When Al2 As1 Li1 S4 Zn2 (C2) is calculated with r2SCAN, the net magnetic moment is 0.00 μB/atom. We ran r2SCAN on Fe2OsAlGe2 (I4mm) and found that its net magnetic moment is 0.00 μB/atom. We ran optB88-vdW on Ga$_{2}$SbSe (#164) and found that its net magnetic moment is 0.00 μB/atom. When ScLaSeS$_{2}$ (#62) is calculated with HSE06, the net magnetic moment is 0.00 μB/atom. When LiAl5Te8 (P-42m) is calculated with r2SCAN, the net magnetic moment is 0.00 μB/atom. When Al$_{2}$In$_{3}$Tl$_{3}$S$_{8}$ (#9) is calculated with r2SCAN+rVV10, the net magnetic moment is 0.00 μB/atom. We ran r2SCAN on Cs3MoO5 (I4/mmm) and found that its net magnetic moment is 0.00 μB/atom. We ran r2SCAN on W3TeS5 (C2/m) and found that its net magnetic moment is 0.00 μB/atom.